BaGdAuS3 (No. 63), 155Gd Mössbauer spectrum by DFT-r2SCAN => δ(Gd) relative to the SmPd3 source 0.58 mm/s, quadrupole coupling eQV_zz at the Gd site 2.68 mm/s, electric field gradient Vzz at Gd 6.08 ×10²¹ V/m², asymmetry parameter of the electric field gradient at Gd 0.13
Nb3SiC (No. 63) by DFT-r2SCAN => unscreened plasma energy of the conduction electrons 3.63 eV, smallest principal Drude plasma energy ħω_p 2.83 eV, lowest-energy plasmon 20.38 eV, total solar absorptance of an opaque surface 42 %, luminous transmittance of a 10 nm thick film 21 %, width of the hyperbolic frequency range 0.00 eV
Ca2Ga3Al4Ge (No. 115) by DFT-r2SCAN => plasma frequency 5.09 eV, root mean square (RMS) electron velocity on the Fermi surface 9.58 ×10⁵ m/s, λ × ρ0 20.4 ×10⁻¹⁶ Ω m², minimum plasma frequency 1.86 eV, largest principal plasma frequency 6.09 eV, resistivity–mean free path product along the best axis 14.9 ×10⁻¹⁶ Ω m²
SrLaCuSi3 (No. 69) by DFT-r2SCAN => electric field gradient Vzz at Sr -0.50 ×10²¹ V/m², asymmetry parameter of the electric field gradient at Sr 0.25, Sr quadrupolar coupling magnitude 3.67 MHz, highest nuclear quadrupole resonance frequency of strontium 0.609 MHz, electric field gradient Vzz at La 1.63 ×10²¹ V/m², asymmetry parameter of the electric field gradient at La 0.09